Mg₄TiSiO₈ (P3m1) / HSEsol / theoretical widest DOS gap near the Fermi level E_F 6.216 eV / theoretical electronic gap between occupied and empty levels 6.216 eV
ScGaO₃ (100) (C2/m), d_slab = 12.5 Å / PBEsol / ionization potential 6.51 eV
ZrSnSe₄ (P2/m), isolated sheet, 2 ML / PBE+D3(BJ) / average nearest-neighbour interatomic distance 2.695 Å / z_max − z_min of the atomic positions 9.293 Å / avg. interlayer spacing 6.083 Å
WV₂MoO₁₀ (P-4) / LAK / largest local magnetic moment (spin contribution) 1.012 μ_B
In₂GaP₃ (010) (Imm2), d_slab = 18.2 Å / HSE06@PBE / theoretical bandgap energy 1.78 eV
Bi₃SbSe₃Te₃, point defect Va_Se⁰ (next to 3 Bi) in a sheet, 20-atom supercell / RPBE / ionization potential 4.84 eV
MgIn₅ (P-62m) / r2SCAN (remark: doubtful: it includes the strain energy of another functional's geometry) / enthalpy of formation 0.00 eV atom⁻¹
ordered Zr₀.₂₅Ti₀.₇₅N (C2/m) / r2SCAN+D3(BJ) (remark: doubtful: it includes the strain energy of another functional's geometry) / enthalpy of formation -1.98 eV atom⁻¹